Simulation summary

B2C2Mg (space group Pnnm, no. 58) / r²SCAN / % change in a per 1% change in cell volume: 0.20 / relative change in lattice constant b (%) for a volume expansion of 1%: 0.66 / percent expansion of the c axis for 1% volume expansion: 0.14
yttrium manganese silicide (YMn2Si2) (space group I4/mmm, no. 139) / r²SCAN / % change in a per 1% change in cell volume: 0.32 / percent expansion of the c axis for 1% volume expansion: 0.37
BBaF3O (space group P21/c, no. 14) / r²SCAN / % change in a per 1% change in cell volume: 0.42 / relative change in lattice constant b (%) for a volume expansion of 1%: 0.60 / percent expansion of the c axis for 1% volume expansion: -0.02
gamma-TiAl (space group P4/mmm) / r²SCAN / % change in a per 1% change in cell volume: 0.31 / percent expansion of the c axis for 1% volume expansion: 0.38
Sc4AsTe3 (space group Cmmm) / r²SCAN / % change in a per 1% change in cell volume: 0.31 / relative change in lattice constant b (%) for a volume expansion of 1%: 0.35 / percent expansion of the c axis for 1% volume expansion: 0.34
mercury cadmium selenide (Hg3CdSe4) (space group Pmn21, no. 31) / r2SCAN+rVV10 / % change in a per 1% change in cell volume: 0.34 / relative change in lattice constant b (%) for a volume expansion of 1%: 0.35 / percent expansion of the c axis for 1% volume expansion: 0.31
AsCo2LaN (space group Cmcm, no. 63) / r²SCAN (remark: In frozen waves, with the same functional and other k-points, the mode nearest to the one at 474 cm⁻¹ lies at 494, so that frequency is doubtful) / % change in a per 1% change in cell volume: 0.26 / relative change in lattice constant b (%) for a volume expansion of 1%: 0.32 / percent expansion of the c axis for 1% volume expansion: 0.41
gallium aluminum phosphide (GaAlP2) (space group R3m, no. 160) / r²SCAN / % change in a per 1% change in cell volume: 0.34 / percent expansion of the c axis for 1% volume expansion: 0.33
EuPt4B (space group P6/mmm) / r²SCAN (remark: In frozen waves, with the same functional and other k-points, the mode nearest to the one at 688i cm⁻¹ lies at 30, so that frequency is doubtful) / % change in a per 1% change in cell volume: 0.37 / percent expansion of the c axis for 1% volume expansion: 0.26
MnMoN2 (space group Pbcm) / r²SCAN / % change in a per 1% change in cell volume: 0.34 / relative change in lattice constant b (%) for a volume expansion of 1%: 0.33 / percent expansion of the c axis for 1% volume expansion: 0.34
silver copper tin fluoride (AgCu2SnF8) (space group C2/m, no. 12) / r²SCAN / % change in a per 1% change in cell volume: 0.52 / relative change in lattice constant b (%) for a volume expansion of 1%: 0.26 / percent expansion of the c axis for 1% volume expansion: 0.23
yttrium gold germanide (YAuGe) (space group P63mc, no. 186) / r²SCAN / % change in a per 1% change in cell volume: 0.19 / percent expansion of the c axis for 1% volume expansion: 0.62
Ca4NiO6 (space group R-3c) / r2SCAN+U / % change in a per 1% change in cell volume: 0.36 / percent expansion of the c axis for 1% volume expansion: 0.28
Li7TaO6 (space group R3) / r²SCAN / % change in a per 1% change in cell volume: 0.36 / percent expansion of the c axis for 1% volume expansion: 0.28
TbCoO3 (terbium cobaltite) (space group Pnma, no. 62) / r2SCAN+U / % change in a per 1% change in cell volume: 0.40 / relative change in lattice constant b (%) for a volume expansion of 1%: 0.29 / percent expansion of the c axis for 1% volume expansion: 0.31
MoO3 (molybdic oxide) (space group Pna21, no. 33) / r²SCAN / % change in a per 1% change in cell volume: 0.35 / relative change in lattice constant b (%) for a volume expansion of 1%: 0.53 / percent expansion of the c axis for 1% volume expansion: 0.12